Hf$_{2}$RhPt$_{9}$ (P4/mmm) / r²SCAN / DOS(E$_{F}$) 0.70 per eV per atom
La$_{2}$Mg$_{4}$NiAu (Amm2) / r²SCAN / DOS(E$_{F}$) 0.49 per eV per atom
V$_{4}$Ge$_{2}$N (Pbam) / r²SCAN / DOS(E$_{F}$) 0.49 per eV per atom
Ti3Ni4Zn2 (P-3m1) / r²SCAN / DOS(E$_{F}$) 0.70 per eV per atom
Cr3Si-type Ti$_{3}$Hg / r²SCAN / DOS(E$_{F}$) 0.83 per eV per atom
Ti4GaC2Se (P-6m2) / r²SCAN / DOS(E$_{F}$) 0.26 per eV per atom
VCrCoIr (Pmmm) / r²SCAN / DOS(E$_{F}$) 0.68 per eV per atom
Hf2AgN (Cmcm, #63) / r²SCAN / DOS(E$_{F}$) 0.30 per eV per atom